Computed values

We ran r2SCAN on HSE06 geometries on the point defect Ir_Ga in InGaZnO₄ in #10 (Ga and Zn ordered in rows, charge +3, spin 1/2, about Cs symmetry, nucleus: Ga with 4 O at 1.85 to 1.94 Å, 3.24 Å from the atom with the most spin) and found that its ⁶⁹Ga quadrupolar coupling constant C_Q is 15.7 MHz and its Voronoi spin population of the atom is 0.000 electrons. When the aqueous cleavage of the Si-O bond of Si(CH3)3-OSiH3 (a cluster model of a low-k organosilicate) by water (helped by H2PO4⁻) (3 further explicit waters, etchant at 1 mol/L, direct path with no adduct) is calculated with ωB97M-V/SMD//B3LYP-D4 (remark: this method missed its lab check), the relative electronic energy of the pre-reactive complex (separated reactants set to zero) is -30.4 kJ/mol, the electronic energy of the transition state relative to the separated reactants (Si-O forms, Si-O breaks and 4 H transfers) is 83.3 kJ/mol and the E_elec(PC) rel. to isolated reactants is -20.6 kJ/mol. When atomic O adsorbed on Ir(111) precovered with 1.2 (EtCp) per nm² (1.61 nm² cell) is calculated with optB88-vdW//rev-vdW-DF2 (remark: the same calculation in rev-vdW-DF2 missed its lab check on clean surfaces; the clean surface's cell may differ in width), the E_ads − E_ads(clean surface), positive if weaker is 0.01 eV. We ran r2SCAN on the V_Si–Hᵢ pair in hafnon (HfSiO₄) (charge state -3) (remark: such values missed their lab check, which had only other elements; the frozen core may make Hf's shifts 10 to 20% too large) and found that its initial-state Hf 4f core-level shift ΔE_B with respect to the perfect crystal for the atom at 2.7 Å from the defect centre is -1.43 eV, its initial-state Hf 4f core-level shift ΔE_B with respect to the perfect crystal for the atom at 2.9 Å from the defect centre is -1.70 eV, its initial-state Hf 4f core-level shift ΔE_B with respect to the perfect crystal for the atom at 3.2 Å from the defect centre is -0.94 eV, its initial-state Hf 4f core-level binding-energy shift relative to the perfect crystal, averaged over 2 atoms 3.6 Å from the defect center is -1.54 eV and its initial-state Hf 4f core-level shift ΔE_B with respect to the perfect crystal for the atom at 3.8 Å from the defect centre is -1.50 eV.